First-principles data

Compound	Symmetry	Method	Result
PdSe2	C2/c	DFT-r2SCAN	square root of the per-axis mean-square displacement (MSD) of Pd at 298 K 0.088 Å; square root of the per-axis mean-square displacement (MSD) of Se at 298 K 0.092 Å
Ni3S2	R32, No. 155	DFT-r2SCAN	square root of the per-axis mean-square displacement (MSD) of Ni at 298 K 0.073 Å; square root of the per-axis mean-square displacement (MSD) of S at 298 K 0.070 Å
MnTi4(PO4)6	R-3	r2SCAN+U	square root of the per-axis mean-square displacement (MSD) of Mn at 298 K 0.103 Å; square root of the per-axis mean-square displacement (MSD) of Ti at 298 K 0.067 Å; square root of the per-axis mean-square displacement (MSD) of P at 298 K 0.068 Å; square root of the per-axis mean-square displacement (MSD) of O at 298 K 0.104 Å
YSc3S6	P21/m, No. 11	DFT-r2SCAN	square root of the per-axis mean-square displacement (MSD) of Y at 298 K 0.080 Å; square root of the per-axis mean-square displacement (MSD) of Sc at 298 K 0.087 Å; square root of the per-axis mean-square displacement (MSD) of S at 298 K 0.083 Å
SrCuO2(O2)	P-1	DFT-r2SCAN	square root of the per-axis mean-square displacement (MSD) of Sr at 298 K 0.098 Å; square root of the per-axis mean-square displacement (MSD) of Cu at 298 K 0.092 Å; square root of the per-axis mean-square displacement (MSD) of O at 298 K 0.113 Å
Sc2TiO5	Pnma, No. 62	DFT-r2SCAN	square root of the per-axis mean-square displacement (MSD) of Sc at 298 K 0.087 Å; square root of the per-axis mean-square displacement (MSD) of Ti at 298 K 0.069 Å; square root of the per-axis mean-square displacement (MSD) of O at 298 K 0.092 Å
Na2BeSe2	Ibam	DFT-r2SCAN	square root of the per-axis mean-square displacement (MSD) of Na at 298 K 0.148 Å; square root of the per-axis mean-square displacement (MSD) of Be at 298 K 0.116 Å; square root of the per-axis mean-square displacement (MSD) of Se at 298 K 0.113 Å
Y4N2S3	C2/m	DFT-r2SCAN	square root of the per-axis mean-square displacement (MSD) of Y at 298 K 0.072 Å; square root of the per-axis mean-square displacement (MSD) of N at 298 K 0.078 Å; square root of the per-axis mean-square displacement (MSD) of S at 298 K 0.086 Å
LiNbO3-type ZnGeO3	-	DFT-r2SCAN	square root of the per-axis mean-square displacement (MSD) of Zn at 298 K 0.074 Å; square root of the per-axis mean-square displacement (MSD) of Ge at 298 K 0.053 Å; square root of the per-axis mean-square displacement (MSD) of O at 298 K 0.068 Å
ZnGaCrO4	Imma, No. 74	r2SCAN+U	square root of the per-axis mean-square displacement (MSD) of Zn at 298 K 0.069 Å; square root of the per-axis mean-square displacement (MSD) of Ga at 298 K 0.061 Å; square root of the per-axis mean-square displacement (MSD) of Cr at 298 K 0.056 Å; square root of the per-axis mean-square displacement (MSD) of O at 298 K 0.066 Å
SrCu	P63/mmc, No. 194	r2SCAN+rVV10	square root of the per-axis mean-square displacement (MSD) of Sr at 298 K 0.126 Å; square root of the per-axis mean-square displacement (MSD) of Cu at 298 K 0.124 Å
Y2Ag2Te3Se	Cm, No. 8	r2SCAN+rVV10	square root of the per-axis mean-square displacement (MSD) of Ag at 298 K 0.167 Å; square root of the per-axis mean-square displacement (MSD) of Y at 298 K 0.107 Å; square root of the per-axis mean-square displacement (MSD) of Te at 298 K 0.110 Å; square root of the per-axis mean-square displacement (MSD) of Se at 298 K 0.112 Å
Ca6N2Se3	R-3c, No. 167	DFT-r2SCAN	square root of the per-axis mean-square displacement (MSD) of Ca at 298 K 0.098 Å; square root of the per-axis mean-square displacement (MSD) of N at 298 K 0.086 Å; square root of the per-axis mean-square displacement (MSD) of Se at 298 K 0.092 Å
Zr5Pb3O	P63/mcm, No. 193	DFT-r2SCAN	square root of the per-axis mean-square displacement (MSD) of Zr at 298 K 0.080 Å; square root of the per-axis mean-square displacement (MSD) of Pb at 298 K 0.074 Å; square root of the per-axis mean-square displacement (MSD) of O at 298 K 0.106 Å
Rb2Co3S4	Ibam, No. 72	DFT-r2SCAN	square root of the per-axis mean-square displacement (MSD) of Rb at 298 K 0.141 Å; square root of the per-axis mean-square displacement (MSD) of Co at 298 K 0.109 Å; square root of the per-axis mean-square displacement (MSD) of S at 298 K 0.112 Å
Ba4Ir3O10	Cmce	DFT-r2SCAN	square root of the per-axis mean-square displacement (MSD) of Ba at 298 K 0.087 Å; square root of the per-axis mean-square displacement (MSD) of Ir at 298 K 0.061 Å; square root of the per-axis mean-square displacement (MSD) of O at 298 K 0.102 Å